Computed values

[PBEsol] α-gallium oxide, fluorine interstitial (F_i), net charge -1 e: on-site force constant of F along the softest direction = 8.3 eV/Å², on-site force constant of F along the intermediate principal axis = 8.3 eV/Å², largest eigenvalue of the on-site force-constant matrix of F = 24.9 eV/Å²
[r²SCAN+rVV10] MgCp2 adsorbed on bare monoclinic ZrO2(-111), coverage 0.75 per nm², intact (remark: partly dissociated, with a bond stretched by over 18%): slab deformation energy = 1.64 eV, adsorbate contribution to the deformation energy = 3.37 eV, interaction term of the adsorption energy, with adsorbate and surface in their deformed geometries = -7.51 eV, E_ads,nl (nonlocal dispersion part of the adsorption energy) = -0.86 eV
[r²SCAN ΔSCF] amorphous In-Ga oxide (In:Ga = 3:1), Ga atom (neighbours O at 1.80, 1.84, 1.84 and 1.94 Å; nearest metal Ga at 3.29 Å; 2.43 Å from the defect) at interstitial H (charge +1; as a hydroxyl; nearest metals Ga at 2.4 Å, In at 2.6 Å, In at 2.7 Å, In at 3.4 Å and In at 3.6 Å) (remark: not checked against measurements; a learned potential made the glass; without the cell's charged background, about 0.2 eV higher per unit of positive charge): Ga 2p core-level binding energy shift relative to the Ga average in the defect-free film = 0.72 eV
[rev-vdW-DF2] bare m-HfO2(-111), band of the C-H stretch of CH3 bonded to N (the lower in wavenumber of 2 such; one mode per cell) at the reacting site after the step SiMe2(NMe2)2 → SiMe2(NMe2)* + NMe2*, slab model with a cell area of 1.3 nm² (remark: the product may have lower forms): average bond length for the stretching mode = 1.101 angstrom
[harmonic transition-state theory on optB88-vdW//rev-vdW-DF2] reaction Ir(Cp)* → Ir(cyclo[CCHCHCHCH])* + H* on Ir(100) (remark: the same calculation in rev-vdW-DF2 missed its lab check on barriers; an adsorbate's ring lies on the surface, and has nearly left its metal): lg(k_rev/s⁻¹) at 300 °C, site-normalised, unit coverages = 3.0
[rev-vdW-DF2//r²SCAN+rVV10] initially bare Au(100), after adsorbing 11.9 F per nm², 1.34 nm² cell (remark: a rebuilt layer, which a real surface needn't reach; r2SCAN+rVV10 missed its lab check on level shifts): Φ = 6.87 eV, modification-induced work function change, ΔΦ = 1.56 eV
[HSE06-D3(BJ)//r²SCAN+rVV10 with a ωB97M-V cluster correction] α-quartz SiO2(10-10) with 7.6 vicinal silanols per nm², etch step (*O)Si(OH)3 + H2O(g) → *OH + Si(OH)4(g) (H2O breaking the last Si-O back bond, with a neighbouring group of the surface as the proton's relay; once the site has reacted with 2 H2O), 1.31 nm² cell (remark: not checked against measurements): reactant adsorption energy (negative if bound) = -0.76 eV, overall reaction energy (isolated reactants to isolated products) = 0.88 eV, reaction energy before product desorption (relative to isolated reactants) = -0.25 eV, energy required to desorb the volatile reaction product = 1.13 eV
[rev-vdW-DF2] the reaction [CH3][N]1[Si]2[N]([CH3])[C]12[CH3]* → cyclo[C(CH3)N(CH3)SiN(CH3)]* on Co(0001) (remark: not checked against measurements): reaction energy with each species adsorbed separately = 0.31 eV
[PBEsol ΔSCF on HSE06 geometries] SiO2/Si0.5Ge0.5(001) strained to Si, O atom (bonded to 2 Si at 1.61 to 1.67 Å with an angle of 131°; 3.1 Å from the defect's centre; 1.5 Å into the amorphous SiO2 from the interface) at a Si dangling bond (backed by two Si and one Ge, a centre of the Pb family) (charge -1; 0.7 Å into the Si0.5Ge0.5 from the interface) in a stack (remark: atoms' shifts narrowly missed their lab check; one small model of the interface; the alloy is an ordered stand-in): defect-induced shift in the O 1s binding energy of the same atom = -0.56 eV, O 1s initial-state shift referenced to the same atom without the defect = -0.51 eV, O 1s chemical shift due to final-state effects, relative to the same atom in the defect-free system = -0.05 eV
[rev-vdW-DF2] SiH2I2* → SiHI2* + H* on the Si-terminated NbSi2(10-12) surface with 3.9 N(CH3)2/nm² preadsorbed, periodic surface cell of 1.53 square nanometres (remark: this method missed its lab check on clean surfaces' barriers; the surface itself rearranges; a bond is so stretched that an adsorbate may be little more than its pieces; the layer rearranges into a higher form than its reference, and a lower one may exist; an adsorbed state may be short-lived; only an estimate, as no saddle converged): Ea,rev (from separately adsorbed products) = 1.20 eV
[r²SCAN molecular dynamics] (100)-oriented silicon with 13.5 × 10¹⁴ fluorine atoms/cm² added to its bare p(2×2) asymmetric-dimer surface, one impact of a neutral 25 eV Kr atom, impinging normally, impact parameters 0.72 Å (F, 1.0 Å above the top) and 1.81 Å (Si, 0.2 Å below the top), slab 0 K, at the peak-force instant for the projectile (remark: one trajectory, not a mean): force experienced by the projectile = 18.5 eV/Å, projectile distance to the closest fluorine atom = 1.78 angstrom, vertical distance of the projectile below the host's top atom (negative above it) = -2.21 angstrom
[PBE0-D3(BJ)/SMD//B3LYP-D4] aqueous cleavage of the B-N bond of B(NH2)(OH)-NHB(NH2)2 (a cluster model of boron nitride) by water, 3 additional explicit water molecules, pure water, associative mechanism (remark: this method missed its lab check): free energy ΔG of the fourth reaction intermediate referenced to infinitely separated reactants (adduct, 25 °C) = 24.3 kJ/mol, free-energy difference at 25 °C (fifth transition state, with B–N cleavage, minus separated reactants) = 38.4 kJ/mol, Gibbs energy ΔG of the post-reactive complex relative to the reactants at infinite separation (25 °C) = -12.6 kJ/mol